compound  system  functional  remark  result
bare TiN(100)  reaction SiH4 → SiH3* + H* (dissociative adsorption), 1.16 nm² cell  transition-state theory on r2SCAN+rVV10  this method missed its lab check on barriers; its electronic state is in doubt  log10 k (s⁻¹) for barrier crossing from the adsorbed state, 300 °C 8.4; log10 k (s⁻¹) for barrier crossing from the adsorbed state, 400 °C 9.1
hydrogenated amorphous silicon carbide (SiC:H) with 42% H (modelled as Si40C44H60)  reaction Si-CH3 + H2 → Si-H + CH4 of one molecule with one Si-CH3 bond, lowest found in a search over such bonds  r2SCAN on r2SCAN+rVV10 geometries  barely checked against measurements; the glass is a bond-switching model; probably about 0.2 eV too low, to judge by coupled cluster on molecules  TS energy (relative to the isolated molecule and bare glass) 2.68 eV
nitrogen incorporated in place of oxygen in an amorphous Ga-Zn-O network (Ga-to-Zn ratio of 1 to 5)  3-fold O site, pre-defect distances 1.80/1.82 Å to Ga and 1.96 Å to Zn  HISS  a learned potential made the glass; not checked against measurements, and a related check on crystals missed; one site in one model  V_O filling energy per ½N2 (charge 0 vacant, -1 occupied, εF at the CBM, negative if energy is released) -0.19 eV; V_O filling energy per ½N2 (charge +2 vacant, -1 occupied, εF at the CBM, negative if energy is released) -2.68 eV
B2H6 adsorbed on α-cristobalite SiO2(101) with 2.4 OSiMe3 and 2.4 OH per nm²  coverage 0.61 per nm², intact  r2SCAN+rVV10  not checked against measurements; one of several forms of this termination  Ead (negative values indicate attraction to the surface) -0.32 eV